{"formula": "clean rutile SnO2(110)", "case": "band of the Mo-O stretch of O bonded to Mo and Sn (one mode per cell) at the reacting site after the step MoO2Cl2 → MoO2Cl* + Cl*, cell area 1.3 nm²", "xc": "DFT (PBEsol)", "remark": "not checked against measurements; the product may have lower forms; rough, from few k-points", "IR intensity per cell summed over both in-plane directions [km/mol]": 470}
{"formula": "gaseous BH(OH)", "case": "name: hydrido(hydroxo)boron", "xc": "binary-encounter-Bethe (BEB) theory on G0W0 levels//ωB97X-D3(BJ)", "remark": "not checked against measurements", "total ionisation cross section σ_ion for 10 eV electrons [Å²]": 0.158, "total ionisation cross section σ_ion for 12 eV electrons [Å²]": 0.364, "total ionisation cross section σ_ion for 15 eV electrons [Å²]": 0.662, "total ionisation cross section σ_ion for 20 eV electrons [Å²]": 1.56, "total ionisation cross section σ_ion for 30 eV electrons [Å²]": 2.92, "total ionisation cross section σ_ion for 50 eV electrons [Å²]": 4.05}
{"formula": "amorphous In-Ga-Zn-O (In:Ga:Zn = 2:1:1)", "case": "metal with a share of the trapped electrons at an O vacancy holding one H (charge -1; with two electrons trapped on metals)", "xc": "LAK on r2SCAN geometries", "remark": "such values missed their lab check, which had only other elements; a learned potential made the glass; most sites may ionize in a larger cell; some sites aren't minima in HSE06; some sites include a lasting rearrangement of the glass; most sites are probably less stable than at charge +1", "unsigned ¹¹⁵In QCC (C_Q), avg. of 33 In sites [MHz]": 270, "min abs(C_Q) for ¹¹⁵In over 33 sites where that atom is In [MHz]": 169, "¹¹⁵In C_Q magnitude (max. of 33 In sites) [MHz]": 378, "spread (1 s.d.) in the absolute value of the nuclear quadrupole coupling constant C_Q of ¹¹⁵In among 33 sites where the atom is indium [MHz]": 61, "8-site mean of the magnitude of C_Q = eQV_zz/h for In-115 bound to 3 O [MHz]": 256, "14-site mean of the magnitude of C_Q = eQV_zz/h for In-115 bound to 4 O [MHz]": 286}
{"formula": "prereaction complex for gas-phase formation of RuO(NH2)2F2 and HF from RuO(NH2)F3 and NH3 by protonolysis", "case": "spin singlet", "xc": "r2SCAN-D4//ωB97X-D3(BJ)", "remark": "not checked against measurements", "ΔH(298 K) relative to separated reactants [kJ/mol]": -81.2}
{"formula": "RhSi", "sg": "Pnma, no. 62", "case": "W substituting for Si (W_{Si})", "xc": "RPBE on r2SCAN geometries", "remark": "not checked against measurements", "solution energy of W relative to bulk W and bulk Si [eV]": 3.40}
{"formula": "hydroxylated α-cristobalite SiO2(101) with 4.9 single silanols per nm²", "case": "reaction O-W(NtBu)2(NMe2)* + O3 → O-W(NtBu)2(NMeCH2-OOOH)* (oxidant's insertion; following O-H* + W(NtBu)2(NMe2)2 → O-W(NtBu)2(NMe2)* + HNMe2; the grafted W is bonded to one O of the surface), 1.63 nm² surface cell", "xc": "transition-state theory on r2SCAN+rVV10", "remark": "not checked against measurements; a higher saddle may lie on the way; a lower path may exist; an electron probably moves on adsorption; one determinant describes ozone poorly; the surface has already gained unpaired spins", "log10 k_ads→TS (k in s⁻¹) at 100 °C": 3.8, "log10 k_ads→TS (k in s⁻¹) at 200 °C": 5.9, "log10 k_ads→TS (k in s⁻¹) at 300 °C": 7.2, "log10 k_ads→TS (k in s⁻¹) at 400 °C": 8.2}
{"formula": "reaction Rh(C2H4)2(acac)* → Rh(C2H4)(acac)* + C2H4* on Rh(111) precovered with 5.1 C2H5 per nm²", "case": "1.57 nm² cell, acac: acetylacetonate", "xc": "r2SCAN+rVV10//rev-vdW-DF2", "remark": "the same calculation in rev-vdW-DF2 missed its lab check on clean surfaces' barriers; the barrier may be too high, as the path starts above the reactants' lowest state; no saddle, and the path may rise further; the slab's lower magnetic state isn't used", "maximum energy along the proposed reaction path, relative to the adsorbed reactant [eV]": 1.21, "top of the proposed energy profile, with the gas-phase reactant as the zero of energy [eV]": 0.42}
{"formula": "Si-O bond breaking by H3PO4(aq) in SiO2 modeled as a Si(OH)3-OSi(OH)3 cluster", "case": "extra explicit waters: 6, etchant: 1 M, mechanism: associative", "xc": "ωB97M-V/SMD//B3LYP-D4", "remark": "this method missed its lab check", "reactant-complex free energy at 25 °C, referenced to the free reactants [kJ/mol]": 1.2, "relative Gibbs energy of TS1 (Si-O formation, 25 °C, separated reactants taken as zero) [kJ/mol]": 57.8, "free energy ΔG of the reaction intermediate referenced to infinitely separated reactants (adduct, 25 °C) [kJ/mol]": 50.6, "G(TS2) − G(separated reactants) for Si–O bond breaking with H transfer at 25 °C [kJ/mol]": 68.6, "ΔG_PC relative to isolated reactants (T = 25 °C) [kJ/mol]": 21.5}